Calculated properties

ZrNiGe(101) surface [Pnma, no. 62]; r2SCAN (remark: on (101), next to Ni and Zr); E_ads(dissociated H2, adjacent fragments, r2SCAN) -2.04 eV
(NO2)8TaSb7F48 [Immm, no. 71]; optB86b-vdW; volume per atom 13.8 Å³/atom
antiperovskite Ti3TlN; r2SCAN; G 72 GPa; E 186 GPa
Tl2O [R-3m, no. 166]; r2SCAN+rVV10 (remark: no self-trapped carrier was found); self-trapped hole (STH) binding energy 0.00 eV
Sc3P2S(103) surface [Immm, no. 71]; r2SCAN; surface energy 0.78 J m-2
Fe8Co2Ga [C2/m, no. 12]; r2SCAN; D_calc 8.13 g/cm^3; energy above the convex hull of competing phases 45 meV atom⁻¹; cohesive energy 4.60 eV per atom; DOS at EF 0.45 per eV per atom
PbMg12Cd3Te16 [I-43m], (211) surface; r2SCAN (remark: may be polar); surface energy 0.47 J m-2
Dy6C3S2 [C2/m, no. 12]; r2SCAN; ΔHf -1.26 eV per atom
PtAl15W8O48 [C2, no. 5]; HSE06 (remark: the magnetic order is undecided); maximum magnetic moment on an individual atom 0.40 μB; spontaneous magnetization 0.02 T
SrScPt [P4/nmm, no. 129]; r2SCAN+rVV10; bulk modulus B0 47 GPa
Nb2MoO6 [P2_1/c, no. 14]; r2SCAN+rVV10; bulk modulus B0 251 GPa
half-Heusler ZrIrAs [F-43m, no. 216]; r2SCANh; ΔHf -1.16 eV per atom